crystal & space group & theory & result \\
\hline
C$_{14}$H$_{18}$ & P2$_1$/c & r2SCAN+rVV10 & hole effective mass along the b axis 4.7 m0; hole mass 8° off the bc-plane normal 5.1 m0; hole effective mass m$_h$* at 8° from [001] 18 m0 \\
GeRuSe & Pmn2$_1$ & DFT-r2SCAN & electron effective mass along b 0.54 m0; electron effective mass along a 0.72 m0; effective electron mass in the c direction 2.7 m0 \\